DFT results

[r2SCAN+rVV10] RuO4/Ge(100)-p(2×2), clean surface with buckled dimers, not dissociated, surface concentration 0.78E14 cm-2: shortest bond from adsorbate O to surface Ge = 1.82 Å, largest change in Ru-O bond length on adsorption = 0.224 Å